{"formula": "C diffusion along the coincidence interface of Rh(111) with two sheets of graphene", "case": "13:16 surface unit cell match, twist angle 13.9°, graphene strain -1.6% and -1.6%", "xc": "RPBE+D4", "remark": "the same calculation in r2SCAN missed its lab check; an idealized interface; its electronic state is unsure; its dispersion energy is unsure", "segregation energy from its most stable site in bulk Rh (negative if bound) [eV]": -0.36}
{"formula": "interface diffusion of O along the Rh(111)‖3C-SiC(111) coincidence interface (Si-terminated 3C-SiC)", "case": "4:3 lattice match, 30° rotation, strains of 0.7% and 0.7% in SiC", "xc": "r2SCAN", "remark": "this method missed its lab check; an idealized interface", "segregation energy from its most stable site in bulk Rh (negative if bound) [eV]": -1.93}
{"formula": "diffusion of N along the Σ9 (114)[1-10] symmetric tilt grain boundary of fcc Rh", "xc": "RPBE", "remark": "the same calculation in r2SCAN missed its lab check", "segregation energy from its most stable site in bulk Rh (negative if bound) [eV]": -1.08}
{"formula": "interphase-boundary diffusion of Bi along coincidence-matched Rh(111)/Al-terminated α-Al2O3(0001)", "case": "3:1 lattice match, 30° rotation, strains of -2.2% and -2.2% in Al2O3", "xc": "RPBE", "remark": "the same calculation in r2SCAN missed its lab check; an idealized interface; the cell's two interfaces act on each other across the thin layer", "segregation energy from its most stable site in bulk Rh (negative if bound) [eV]": -1.35}